monoclinic HfO2 (P21/c), Cu on Hf's site, charge 0, spin 1/2, about C1 symmetry, nucleus: Hf with 7 O at 2.04 to 2.25 Å, 3.49 Å from the atom with the most spin / DD-PBE0 on HSE06 geometries (remark: a lower, rearranged state exists) / site spin magnetisation (Voronoi-cell integration) -0.001 electrons
β-Si3N4 (P6_3/m, no. 176), Ti_i, charge +1, spin 3/2, about S6 symmetry, nucleus: Si with 4 N at 1.71 to 1.76 Å, 2.82 Å from the atom with the most spin, mean of 6 alike / DD-PBE0 on HSE06 geometries / site spin magnetisation (Voronoi-cell integration) 0.028 electrons
Si, Zn_Si–Fe_i, charge 0, spin 2, about Cs symmetry, nucleus: Si with 4 Si at 2.34 to 2.36 Å, 4.81 Å from the atom with the most spin, mean of 2 alike / DD-PBE0 on HSE06 geometries / site spin magnetisation (Voronoi-cell integration) 0.039 electrons
4H-SiC (P63mc), C on Si's site next to a vacancy of Si, 4H polytype, charge -2, spin 1, on the hexagonal site of Si and the quasi-cubic site of Si, about C1 symmetry, nucleus: Si with 4 C at 1.83 to 1.93 Å, 3.53 Å from the atom with the most spin / r2SCAN on HSE06 geometries / site spin magnetisation (Voronoi-cell integration) 0.004 electrons
zinc-blende SiGe, B_Ge–Vac_Si, an ordered alloy, charge 0, spin 1/2, about Cs symmetry, nucleus: Ge with 3 Si at 2.39 to 2.40 Å, with the most spin / PBEsol on HSE06 geometries / site spin magnetisation (Voronoi-cell integration) 0.297 electrons
low quartz (SiO2), F_O–Vac_Si, charge -2, spin 1/2, about C1 symmetry, nucleus: Si with 4 O at 1.60 to 1.65 Å, 1.6 Å from the atom with the most spin / hybrid DFT (HSE06) (remark: HSE06, which gave the structure, may spread the hole too far) / site spin magnetisation (Voronoi-cell integration) 0.004 electrons / atomic s spin population ρs (PAW sphere) -0.004 electrons / l = 1 component of the spin population in the atom's PAW sphere -0.003 electrons / integrated d spin density inside the atomic PAW sphere 0.007 electrons
sapphire (Al2O3), Vac_Al, charge +2, spin 3/2, about C1 symmetry, nucleus: Al with 6 O at 1.82 to 2.00 Å, 3.49 Å from the atom with the most spin / r2SCAN on HSE06 geometries (remark: a lower, rearranged state exists; the state is in doubt) / site spin magnetisation (Voronoi-cell integration) -0.008 electrons
cubic Y2O3 (Ia-3), interstitial O, charge -1, spin 1/2, about C1 symmetry, nucleus: Y with 6 O at 2.24 to 2.30 Å, 4.21 Å from the atom with the most spin / r2SCAN on HSE06 geometries (remark: this charge is never the stable one) / site spin magnetisation (Voronoi-cell integration) 0.004 electrons